First-principles data

Formula, Space group, Case, Theory, Result
Ba27O26(O2), "I4/mmm, no. 139", -, "an optimally tuned hybrid (PBE-based, with a spin-orbit correction)", calculated smallest vertical gap minus fundamental gap at the optimally tuned hybrid level 0.08 eV
Al2CrSe4, C2/m, -, r2SCAN+rVV10, exfoliation energy per unit area 15.3 meV Å⁻²
La3CdP3Te, "R3m, no. 160", -, r²SCAN, ε_elec from r2SCAN 11.88
CuCd2MnS4, I-42m, (101) surface, r²SCAN, surface energy σ 0.59 J/m2